Calculated properties

YAl3O6 in No. 146 was studied in GW (G₀W₀@PBE), where its computed energy gap equals 7.29 eV.